Calculated properties

DFT-r2SCAN predicts that rhombohedral AlIn6P5Sb2 in R3m, no. 160 (+2.4% biaxial strain in the (0001) plane, other dimensions held) has an average distance from each atom to its closest neighbor of 2.605 Å, a shortest Sb–neighbor distance in the first coordination shell of 2.678 Å and a longest Sb–X distance (X = first-shell neighbor) of 2.854 Å.

DFT-r2SCAN gives cubic CdNi2Sc in Fm-3m, no. 225 (on the lattice of ScPd2Cd) an average distance from each atom to its closest neighbor of 2.824 Å and a Ni-site bond length averaged over the 8 nearest neighbours of 2.824 Å.